Computed values

InGaZnO4 in a low-density amorphous state at 5.24 g/cm³, O atom (neighbours Ga at 1.88 Å (which has 4 O), Ga at 1.92 Å (5 O), In at 2.11 Å (4 O); 3.41 Å from the defect) at an O vacancy (charge 0; the missing O was bonded to 2 In and 2 Zn; nearest metals In at 1.8 Å, In at 2.2 Å, Zn at 2.5 Å and Zn at 2.6 Å)
functional: r2SCAN with a full core hole
remark: such values missed their lab check; a learned potential made the glass
ΔE_onset (O K-edge XAS, relative to the same atom without the defect): 0.27 eV
centre-of-gravity shift of the O K-edge absorption spectrum with respect to the same atom in the defect-free cell: 0.50 eV

amorphous In-Ga-O with In:Ga = 1:1, O atom (neighbours Ga at 1.91 Å (which has 5 O), In at 2.09 Å (4 O), In at 2.13 Å (5 O); 3.06 Å from the defect) at an O vacancy (charge 0; the missing O was bonded to 2 In and 1 Ga; nearest metals In at 1.8 Å, In at 2.3 Å, Ga at 3.0 Å, Ga at 3.1 Å and Ga at 3.3 Å)
functional: r2SCAN with half a core hole
remark: such values missed their lab check; a learned potential made the glass
ΔE_onset (O K-edge XAS, relative to the same atom without the defect): -0.70 eV
centre-of-gravity shift of the O K-edge absorption spectrum with respect to the same atom in the defect-free cell: 0.10 eV